Simulation summary

At the r²SCAN level, a Hf_Cd center in zinc-blende CdTe in #216 (charge +2) (remark: such values missed their lab check, which had only other elements) shows a Te 3d core-electron binding energy shift ΔCEBE referenced to defect-free bulk (initial-state model, mean of 4 atoms at a distance of 2.8 Å from the defect centre) of 0.75 eV and a Cd 3d core-electron binding energy shift ΔCEBE referenced to defect-free bulk (initial-state model, mean of 11 atoms at a distance of 4.7 Å from the defect centre) of 0.58 eV.